Simulation summary

| Formula | Case | Theory | Remark | Result |
|---|---|---|---|---|
| W(110)-(2×1)-O (θ = 1/2, 3-fold hollow sites) | Mo atom (in ClMoO2; bonded to 2 O and Cl, and to O and W of the surface) of the adsorbed product of the step MoO2Cl2 → MoO2Cl* + Cl*, surface coverage 0.88 nm⁻² | PBEsol ΔSCF on r²SCAN+rVV10 geometries | not checked against measurements; the product may have lower forms; less sure for a transition metal in a compound | core-level Mo 3d5/2 binding-energy shift (relative to Mo bonded to 2 O and 2 Cl in gaseous MoO2Cl2, after adding the adsorbate-free surface's work function) -4.67 eV |
| aminated monoclinic HfO2(001), with 3.8 bridging NH2 and 3.8 bridging OH per nm² | Mo atom (in F5Mo; bonded to 5 F, and to O of the surface) of reacted MoF6 (split into F5Mo (on O) and F (on Hf)), coverage 0.95 per nm² | r²SCAN ΔSCF on r²SCAN+rVV10 geometries | not checked against measurements; the surface is metastable, as it has a lower form; other products may be lower; less sure, as electrons probably drifted into a level that the hole pulls down; less sure for a transition metal in a compound | core-level Mo 3d5/2 binding-energy shift (relative to Mo bonded to 6 F in gaseous MoF6) -5.12 eV; final-state (screening) part of the Mo 3d5/2 shift (relative to Mo bonded to 6 F in gaseous MoF6) -2.19 eV |